At the HSE06-D3(BJ) on r2SCAN+rVV10 geometries level, a bilayer of H-WSeTe (Se-W-Te from the bottom) sliding from AbA BaB to AbA CbC stacking (atomic planes listed from the bottom, A/B/C for anions and a/b/c for cations) (remark: not checked against measurements) shows a change in the electrostatic potential step (vacuum above minus below) of -36.6 mV and a switchable 2D polarization (half the magnitude of the change in the vertical dipole per area) of 0.162 pC/m.